First-principles data

formula, case, method, remark, result
the aqueous equilibrium [NbF5(H2O)2] + F⁻ ⇌ [NbF6]⁻ + 2 H2O, -, ωB97M-V/C-PCM//B3LYP-D4 with no outer waters, the same calculation in ωB97M-V/SMD missed its lab check, binding constant expressed as log10 K at 25 °C 28.0
Cu2O(100) with 5.6×10¹⁴ cm⁻² bridging OH (copper native oxide model), "reaction O-H* + Ti(NMe2)4 → O-Ti(NMe2)3* + HNMe2 (Ti(NMe2)4 = tetrakis(dimethylamido)titanium), 1.43 nm² supercell", r²SCAN+rVV10, this method missed its lab check on barriers, activation energy E_a referenced to the adsorbed state 0.17 eV; E_TS relative to the separated reactants -0.98 eV